| Formula | Space group | System | Method | Remark | Work function Φ [eV] |
|---|---|---|---|---|---|
| WMoS$_{3}$Se | - | substitutional As on the S site (site 2 of 3) in a sheet, x_As = 16.7% | r2SCAN+rVV10 | doubtful | 5.7 |
| Y2PtTe | R3m | (11-20) surface, 12.4 Å film | MVS | - | 3.3 |
| Fe4IrAl5 | P4/mmm | (110) surface, 8.2 Å film | r²SCAN | - | 4.4 |
| Sc$_{2}$FePt | - | (110)-cut slab, with a thickness of about 11 Å | r²SCAN | doubtful: the cells may differ in a second way, such as a distortion that only some of them made, so their differences needn't come from the stated change | 3.6 |